DFT (LDA) run on AlAsO4 (No. 152) finished: electron effective mass = 0.53 m₀
DFT (LDA) run on TaVSe5 (No. 6), (001) plane strained biaxially by +1% (remark: doubtful: the gap is so narrow that the bands may be inverted) finished: electron effective mass = 1.51 m₀
PBE+U run on SrCaTi2O6 (No. 99), using the SrPbTi2O6 cell parameters (remark: doubtful) finished: electron effective mass = 0.71 m₀
LDA (VWN) run on Rb2AgBiCl6 (Fm-3m) finished: electron effective mass = 0.36 m₀
SCAN run on rhombohedral KNbO3 (No. 160), (0001) plane strained biaxially by +1% finished: electron effective mass = 0.91 m₀
DFT-PBE run on SnSi4C5 (No. 160), (0001) plane strained biaxially by -1% finished: electron effective mass = 0.39 m₀
GFN1-xTB (tight binding) run on W2SSe3, ultrathin sheet, uniaxial ΔL/L0 = +0.8% along the in-plane direction orthogonal to a shortest lattice vector finished: electron effective mass = 0.45 m₀
DFT-PBE run on Li4AgF5 (No. 166) finished: electron effective mass = 1.63 m₀